DFT results

PdPtSTe (R3m), 2D sheet, 4-layer-thick film by r2SCAN+D3(BJ) => cleavage energy Ecl 0.78 J m-2
Hf₃S₄Se₂ (Cm), 2D sheet, 2-layer-thick film by PET-OMAD-S+D3(BJ) (machine-learned potential) => cleavage energy Ecl 0.71 J m-2
Pt₅S₂Se₈ (C2/m), 2D sheet, layer count 1 by PBE+D3(BJ) => cleavage energy Ecl 0.61 J m-2
BiSbSeTe2 (R3m), sheet, 2 layers by PBE+D3(BJ) => cleavage energy Ecl 0.45 J m-2
1T-HfS₂, 2D sheet, layer count 1 by optB86b-vdW => cleavage energy Ecl 0.37 J m-2
WSSe (P-3m1), 2D sheet, 3-layer-thick film by PBE+D3(BJ) => cleavage energy Ecl 0.57 J m-2
Sn2S3Se (Pm), sheet, 1 layer by PBE+D3(BJ) => cleavage energy Ecl 0.33 J m-2
InTe (P6₃/mmc), 2D sheet, 2-layer-thick film by r2SCAN+D3(BJ) => cleavage energy Ecl 0.24 J m-2
CdI2-type HfSe₂, 2D sheet, 2-layer-thick film by PBE+D3(BJ) => cleavage energy Ecl 0.45 J m-2
1T-TiSe2 (P-3m1), sheet, 1 layer by LDA => cleavage energy Ecl 0.32 J m-2
PbSnI6 (R3), sheet, 2 layers by PET-OMAD-S+D3(BJ) (machine-learned potential) => cleavage energy Ecl 0.40 J m-2
Ga2SeS (P3m1), sheet, 3 layers by PET-OMAD-S+D3(BJ) (machine-learned potential) => cleavage energy Ecl 0.49 J m-2